Computed values

At the r2SCAN level, Ba3Si2B6O16 in P-1 shows a high-frequency dielectric constant ε∞ (r2SCAN) of 2.90.
At the r2SCAN level, NaAuO in I4/mmm shows a high-frequency dielectric constant ε∞ (r2SCAN) of 4.70.
At the r2SCAN level, PbBrCl in Pnma shows a high-frequency dielectric constant ε∞ (r2SCAN) of 5.43.
According to r2SCAN, chalcopyrite InGaP2 in I-42d has a high-frequency dielectric constant ε∞ (r2SCAN) of 9.63.
At the r2SCAN level, gamma-CsPbI₃ in Pnma shows a high-frequency dielectric constant ε∞ (r2SCAN) of 4.96.
At the r2SCAN level, monoclinic CsAgCl₂ in P2/m shows a high-frequency dielectric constant ε∞ (r2SCAN) of 2.79.
At the r2SCAN level, tetragonal CsGaCl₄ in I4₁/a shows a high-frequency dielectric constant ε∞ (r2SCAN) of 2.49.
At the r2SCAN level, Mg2ZrBr6 in P3m1 shows a high-frequency dielectric constant ε∞ (r2SCAN) of 5.63.
According to r2SCAN, cubic ScF₃ has a high-frequency dielectric constant ε∞ (r2SCAN) of 2.12.
According to r2SCAN, La2NbReN6 in R3 has a high-frequency dielectric constant ε∞ (r2SCAN) of 12.28.
According to r2SCAN, monoclinic KB₂H₇ in C2 has a high-frequency dielectric constant ε∞ (r2SCAN) of 2.21.
According to r2SCAN, rhombohedral Ca₄PNCl₂ in R-3m has a high-frequency dielectric constant ε∞ (r2SCAN) of 4.97.